Computed values

ZrTiPdIn in #99 by mBEEF (remark: doubtful: it includes the strain energy of another functional's geometry) → formation energy per atom -0.49 eV/atom
NaC2Se2 in C2/m by PBEsol → volumetric mass density 2.785 g/cm3, ⟨dNN⟩ 1.913 Å, unit cell dimension a 14.32 Å, cell length b 8.154 Å, cell parameter along the c axis 4.369 Å, β angle of the conventional unit cell 106.7 deg
Sr2ScRuO6 in #225 by LDA (remark: not the ground state; doubtful) → cell volume per atom 12.2 Å^3/atom
ScRhAu2 in #123 by r2SCAN → formation energy per atom -0.73 eV/atom
NbNi4 in #87 by HSE06 → formation energy per atom -0.10 eV/atom
TlHgRhI6 in P312 by WC → harmonic mean of the directional hole effective masses 0.698 m_e
MgHgTe2 in #31, external pressure of 3 GPa by HSE06 (remark: without LO-TO splitting) → highest-frequency Γ mode without LO–TO splitting 287 cm⁻¹
BeZn3Te4 in R3m by MACE-MPA-0+D3(BJ) (machine-learned potential) → lowest Γ-point phonon frequency excluding acoustic modes (imaginary reported as negative) 31.49 cm⁻¹
Ga3AlPAs3 in #25, +1% isotropic strain within the (001) plane by r2SCAN → distance from aluminum to the furthest atom in its first coordination sphere 2.458 Å, lattice strain perpendicular to the (001) planes -0.891 %
GaBNP in P3m1, -3.6% biaxial strain in the (0001) plane, other dimensions held by LAK → harmonic mean of the directional hole effective masses 0.406 m_e, E_strained − E_unstrained 46.20 meV/atom, average in-plane stress (tensile positive) -18.30 GPa
LiSnBi in #166 by r2SCAN → calculated band gap 0.00 eV
K2Na2ZrS3Se in #8 by r2SCAN → cell volume per atom 35.4 Å^3/atom